DFT results

Formula	Space group	Case	Method	Result
CsCdCl2Br	P4/mmm	neutral Cs vacancy, 40-atom cell	DFT-HSE06	highest spin magnetic moment among all atomic sites 0.057 μ_B
Y$_8$C$_3$N	R-3m	neutral N on the C site (N$_\text{C}$), 24-atom cell	DFT-PBEsol	D(E) averaged from about 0.4 eV below to about 0.4 eV above E$_F$ 0.816 states/eV per atom
CoNiZn2	Fm-3m	-	DFT-PBEsol	second-order elastic constant C$_{44}$ 133.5 GPa; VRH Poisson's ratio 0.317; polycrystalline longitudinal sound velocity 5.575 km/s; isotropic aggregate V$_S$ 2.887 km/s; Debye temperature (elastic) 427.8 K
Ba$_2$Au$_4$ZnGa$_3$	C222	Al replacing Ga (Al$_\text{Ga}$) (4-fold site), 1 in 9	r2SCAN+rVV10	substitution energy 0.0 eV